First-principles data

With r2SCAN, we obtain for an O atom (neighbours Zn at 1.90 Å (which has 4 O), Zn at 1.97 Å (4 O), Zn at 2.01 Å (4 O), In at 2.27 Å (6 O)) in amorphous InGaZnO4 (cooled at 270 K/ps) (defect-free, quenched sample 3) (remark: not checked against measurements; a learned potential made the glass) an O 1s binding energy shift in the initial-state approximation, relative to the O mean in the pristine film of 0.32 eV.